formula & symmetry & case & theory & remark & result \\
\hline
hafnon (hafnium silicate) & - & B$_{\mathrm{O}}$ & r2SCAN & - & distance from the B atom to its nearest neighbour, O (charge +5) 1.47 Å; displacement of the B atom from the lattice site (charge +5) 1.85 Å; distance from the B atom to its nearest neighbour, O (charge +3) 1.48 Å; displacement of the B atom from the lattice site (charge +3) 1.84 Å; distance from the B atom to its nearest neighbour, O (charge +2) 1.50 Å; displacement of the B atom from the lattice site (charge +2) 1.46 Å \\
α-quartz SiO2 & P3221 & interstitial B, charge +3, C2 symmetry, local vibrational mode: the 2nd highest of 4, in a phonon gap & r2SCAN & its lab check passed, but had no case like this & isotope shift of the harmonic wavenumber (¹⁰B in place of ¹¹B at the defect's B) 8.4 cm-1 \\
non-crystalline In-Zn oxide of metal composition In:Zn = 1:1 & - & In atom (bonded to 6 O; 3.91 Å from the defect) at an O vacancy (charge 0; the missing O was bonded to 2 In and 1 Zn; nearest metals In at 1.7 Å, Zn at 1.7 Å, In at 1.8 Å, Zn at 3.4 Å and Zn at 3.5 Å) & r2SCAN & such values missed their lab check, which had only other elements; a learned potential made the glass & quadrupole coupling C_Q of ¹¹⁵In -159 MHz; field-gradient asymmetry η 0.73 \\
molybdenum (Mo) & Im-3m & suspended (111)-oriented film, 1.82 nm in thickness,, 20 atomic layers & r2SCAN & this method missed its lab check on elements' work functions & work function 3.96 eV \\
Al(C$_2$H$_5$)Cl* → Al(C$_2$H$_5$)* + Cl* step on the Al-terminated γ-TiAl(110) slab & - & - & RPBE//rev-vdW-DF2 & this method puts whole depositions too far uphill & reaction energy (each species adsorbed separately) 0.12 eV \\
CH$_3$C(C)C(CH)CH$_3$* + O* → CH$_3$C(C)C(C)CH$_3$* + OH* step on the (0001) surface of Ru & - & - & optB88-vdW//rev-vdW-DF2 & not checked against measurements & reaction energy (each species adsorbed separately) 0.46 eV \\
interstitial H near the interface of h-BN on monolayer MoS2 & - & 3.6 Å into the h-BN from interface 2, bonded to 1 N at charge +1, bonded to 2 B at charge -1 & HISS & one site in one model; includes a wider rearrangement of the stack; not converged with the cell's size; the same calculation in HSE06 missed its lab check & effective correlation energy U (charge 0) -1.49 eV \\
aqueous cleavage of the Si-Si bond of Si(OSiH3)3-SiH3 (a cluster model of silicon under its native oxide) by water & - & 3 further explicit waters, in pure water, an alternative to the lowest path found, associative path & LC-ωPBE-D3(BJ)/SMD//B3LYP-D4 & this method missed its lab check & Gibbs energy barrier at 25 °C (largest rise from the reactants or any minimum reached first) 128.9 kJ/mol \\
gaseous tetrakis(dimethylamido)zirconium (Zr(NMe2)4) & - & Zr atom (bonded to 4 N), isolated molecule & HSE06 ΔSCF on r²SCAN+rVV10 geometries & its lab check passed, but lacked some of these elements; less sure for a transition metal in a compound & core-level Zr 3d5/2 binding-energy shift (relative to Zr bonded to 4 Cl in gaseous ZrCl4) -4.13 eV \\
cobalt monosilicide (CoSi) & P2$_1$3 & suspended (100)-oriented film, 0.66 nm in thickness,, 12 atomic layers, both faces Co/Si-terminated and cut 1.32 Å above the next Co/Si layer, 300 K, current along the more conductive in-plane <100> axis & r2SCAN & not checked against measurements; magnetic here, unlike the bulk, perhaps spuriously; functionals differ widely on its moments & ballistic conductance per width 2.73 G₀/nm; ballistic conductance per cross-sectional area 0.322 ×10¹⁵ S/m²; ratio to the bulk's ballistic conductance per area 4.90; ratio to the bulk's conductivity (at the same constant relaxation time) 7.69; share of the ballistic conductance in the majority spin channel 53 % \\
H/Si(001)-(2×1), H-covered everywhere but the reaction site & - & reaction GeH3* → GeH* + H2(g) (elimination from an adsorbed fragment; the group's H leaves with one of its own H atoms) at the two atoms of one dimer (Ge-GeH3 and Ge-H), 2.36 nm² cell & transition-state theory on RPBE//r²SCAN+rVV10 & not checked against measurements; a lower path may exist & log10 of the rate constant of crossing the barrier in s⁻¹ (400 °C) 0.4; log10 of the rate constant of crossing the barrier in s⁻¹ (600 °C) 3.4; log10 of the rate constant of crossing the barrier in s⁻¹ (800 °C) 5.3; log10 of the rate constant of crossing the barrier in s⁻¹ (1000 °C) 6.6 \\
pyridine adsorbed on TiN(111), with a full layer of O in the places of the next N, and H on one O in three & - & coverage 1.08 per nm², intact & vdW-DF2 & not checked against measurements; an idealized termination & adsorption energy (negative if bound) -0.72 eV \\
gaseous Cu(acac)(CNMe) & - & CNMe: methyl isocyanide, acac: acetylacetonato & PBE0-D3(BJ) & - & dipole moment 4.55 D; HOMO energy -5.73 eV; computed HOMO-LUMO gap 5.19 eV; zero-point energy 419.8 kJ/mol; standard entropy at 298 K 489 J/(mol K); harmonic wavenumber of the strongest infrared band 2293 cm-1 \\
the gas-phase reaction MoOCl4 + Si(NH2)(OSiH3)3 → Mo(NHSi(OSiH3)3)(OH)Cl4 & - & second reactant: a molecular model of an amino group on oxide; surface modeled: silicon oxynitride & ωB97M-V//ωB97X-D3(BJ) & not checked against measurements & reaction enthalpy at 298 K 59.5 kJ/mol; Gibbs energy of reaction at 100 °C and 1 bar 137.7 kJ/mol; Gibbs energy of reaction at 200 °C and 1 bar 159.0 kJ/mol; Gibbs energy of reaction at 300 °C and 1 bar 180.2 kJ/mol; Gibbs energy of reaction at 400 °C and 1 bar 201.2 kJ/mol \\
clean monoclinic HfO$_2$(-111) surface & - & Hf atom (in Cl3Hf; bonded to 3 Cl, and to 2 O of the surface) of the adsorbed product of the step HfCl4 → HfCl3* + Cl*, coverage 0.76 per nm² & r²SCAN on r²SCAN+rVV10 geometries & the product may have lower forms & Bader charge of Hf (ground state) 2.44 e; Bader charge of Hf (with the core hole, counting its charge) 2.49 e; adsorbate's gain of Bader electrons with the core hole (which overstates the charge transfer) 0.45 \\
gas-phase reaction Hf(CH3)2Cp2 + SiH(OSiH3)3 → HfH(CH3)2Cp + Si(OSiH3)3(cyclo[CHCHCHCHCH]) & - & second reactant: a molecular model of a hydride; surface modeled: silica & transition-state theory with Eckart tunneling on PW6B95-D3(BJ)//ωB97X-D3(BJ) & not checked against measurements; another of the model's groups binds in the highest saddle, which may lie too low & log10 of the rate constant in cm³ molecule⁻¹ s⁻¹ (100 °C, high-pressure limit) -38.9; log10 of the rate constant in cm³ molecule⁻¹ s⁻¹ (200 °C, high-pressure limit) -34.3; log10 of the rate constant in cm³ molecule⁻¹ s⁻¹ (300 °C, high-pressure limit) -31.2; log10 of the rate constant in cm³ molecule⁻¹ s⁻¹ (400 °C, high-pressure limit) -29.1 \\
e + GeO(OH)$_2$ → OH + GeO(OH)+ + 2e (dissociative ionization, gas phase) & - & - & r²SCAN-D4//ωB97X-D3(BJ) & not checked against measurements & thermochemical threshold energy at 0 K 13.16 eV \\
the gas-phase reaction Hf(MeCp)Et3 → Hf(MeCp)HEt2 + C2H4 & - & - & CCSD(T)//ωB97M-V & not checked against measurements; the saddle lies below the separated products & activation enthalpy at 298 K (one step) 106.3 kJ/mol \\
amorphous Al$_2$O$_3$ film on amorphous InGaZnO$_4$ & - & interstitial H (charge +1; 2.2 Å into the amorphous InGaZnO4 from the interface; nearest its centre are H at 0.0 Å, O at 1.0 Å and O at 1.8 Å) in a stack & PBEsol on HSE06 geometries & atoms' shifts narrowly missed their lab check; one small model of the interface; includes a wider rearrangement of the stack & initial-state O 1s binding-energy shift caused by the defect (one atom 3.5 Å from the defect's centre) 0.18 eV; initial-state Ga 2p binding-energy shift caused by the defect (one atom 3.5 Å from the defect's centre) 0.10 eV; initial-state O 1s binding-energy shift caused by the defect (one atom 3.6 Å from the defect's centre) -0.12 eV; initial-state O 1s binding-energy shift caused by the defect (one atom 3.8 Å from the defect's centre) 0.18 eV \\
ruthenium monosilicide (RuSi) & Pm-3m & Cl$_{\mathrm{i}}$, most stable site, Cl next to 2 Si and 4 Ru & r2SCAN & - & shortest Cl-Si distance 2.11 Å; shortest Cl-Ru distance 2.39 Å; distance of Cl from the nearest ideal Si site 1.46 Å \\
amorphous 3:1:1 indium-gallium-zinc oxide & - & Ga atom (bonded to 4 O; 3.09 Å from the defect) at an O vacancy (charge +2; the missing O was bonded to 2 In and 2 Zn; nearest metals Zn at 2.2 Å, Zn at 2.7 Å, In at 2.9 Å, Ga at 3.1 Å and Ga at 3.1 Å) & LAK on r²SCAN geometries & such values missed their lab check; a learned potential made the glass & quadrupole coupling C_Q of ⁷¹Ga 7.4 MHz \\
W-site-doped 2H-WS$_2$ (P63/mmc) with an atomic ratio Ta/(W + Ta) of 3.12% (5.7×10²⁰ cm⁻³) & - & bulk layered crystal, periodic array of neutral dopants, at the undoped r2SCAN+rVV10 lattice, no spin-orbit coupling & HSE06 on r²SCAN+rVV10 geometries & this method missed its lab check & computed change in the band gap on doping (between the host-like band edges) -0.088 eV \\
Pca2₁ HfO$_2$ with 3.12% Ba on cation sites, compensated by vacancies on 1.56% of O sites & - & (111) film at +3% biaxial strain, one quasi-random Hf31BaO63 cell, lowest unconstrained path found for polarization reversal in 32 formula units & HSE06 on r²SCAN+rVV10 geometries & - & computed band gap (at the transition state) 5.78 eV \\
RuH$_2$(PF$_3$)$_4$ surface species on a RuAl(100) slab with aluminum termination & - & - & rev-vdW-DF2 & this method missed its lab check; some starts fell apart, so it may be short-lived & adsorption energy (negative if bound) -0.64 eV; formation energy (against Ru(s), HF(g), PH3(g) and H2(g)) -8.37 eV \\
otherwise H-covered 4H-SiC(0001) & - & reaction SiH3* → SiH3(g) (desorption of a radical) at a surface Si atom, a neighbouring Si bears H, 0.98 nm² cell & ωB97M-V//r²SCAN+rVV10 & not checked against measurements & desorption energy 3.47 eV \\
H$_2$O* + Cl* → HCl* + OH* step on the (111) surface of Rh & - & - & rev-vdW-DF2 & this method missed its lab check; only an estimate, as no saddle converged; the top lies below the separated reactants or products & activation barrier from the separately adsorbed reactants 1.46 eV \\
the gas-phase reaction Zn(NiPr2)2 → ZnH(NiPr2) + iPrN=CMe2 & - & - & transition-state theory on r²SCAN-D4//PBE0-D3(BJ) & not checked against measurements & log10 of the high-pressure rate constant in s⁻¹ (200 °C) -4.6; log10 of the high-pressure rate constant in s⁻¹ (300 °C) -1.4; log10 of the high-pressure rate constant in s⁻¹ (400 °C) 0.8 \\
transfer of CH$_3$ from adsorbed Cu(CH$_3$) to the Cu(111) surface, leaving a Cu adatom & - & - & rev-vdW-DF2 & - & Cu-C distance in the transition state (breaking bond) 2.78 Å; magnitude of the transition state's imaginary frequency (rigid slab) 86 cm-1; net Bader charge on the adsorbate in the transition state -0.16 e; zero-point correction to the forward barrier -0.02 eV \\
amorphous 1:2:1 indium-gallium-zinc oxide & - & O atom (neighbours Ga at 1.79 Å (which has 3 O), Ga at 1.84 Å (4 O), Ga at 2.01 Å (5 O); 2.57 Å from the defect) at an O vacancy (charge +1; the missing O was bonded to 2 Ga and 1 Zn; nearest metals Ga at 1.9 Å, Zn at 1.9 Å, Ga at 1.9 Å, Ga at 3.1 Å and Ga at 3.3 Å) & LAK on r²SCAN geometries & not checked against measurements; a learned potential made the glass; the structure isn't a minimum in HSE06; this form is never the stable one in HSE06 & isotropic ¹⁷O hyperfine coupling -36.7 MHz; principal ¹⁷O hyperfine value (smallest in size) -23.6 MHz; principal ¹⁷O hyperfine value (middle in size) -24.2 MHz; principal ¹⁷O hyperfine value (largest in size) -62.3 MHz \\
the aqueous cleavage of the Ga-P bond of Ga(OH)2(H2O)-PH2 (a cluster model of GaP) by water & - & 6 further explicit waters, in pure water, hydrolysis & r²SCAN-D4/SMD//B3LYP-D4 & this method missed its lab check; the change with temperature is unreliable; the metal has fewer neighbors than in many solids, so may react far more easily than its film; the metal may hold too few waters; ωB97M-V's barriers on metals are below measured ones & log10 of the Eyring rate per bond in s⁻¹ (80 °C, in pure water) 5.2; log10 of the Eyring rate per bond in s⁻¹ (160 °C, in pure water) 6.1 \\
wz-GaN with Sc on 50% of all cation sites, added plane by plane to adjacent (0001) layers & - & stress-free, Ga24Sc24N48 cell & PBEsol & the same calculation in r2SCAN+rVV10 missed its lab check & optical permittivity perpendicular to c 6.53; optical permittivity along c 6.52 \\
amorphous Ga$_2$O$_3$ & - & Ga atom (with a share of the trapped electrons; neighbours O at 1.85, 1.93 and 1.99 Å; nearest metal Ga at 2.47 Å; 1.46 Å from the defect) at an O vacancy holding one H (charge -1; as H on metal; the missing O was bonded to 4 Ga; nearest metals Ga at 1.2 Å, Ga at 1.5 Å, Ga at 3.2 Å, Ga at 3.4 Å and Ga at 3.4 Å) & HSE06 ΔSCF on r²SCAN geometries & not checked against measurements; a learned potential made the glass; metals trap two of the electrons, and in HSE06 such forms are almost never as stable as charge +1; without the cell's charged background, about 0.2 eV higher per unit of positive charge & core-level Ga 2p binding-energy shift (relative to its element's mean in the defect-free film) -0.13 eV \\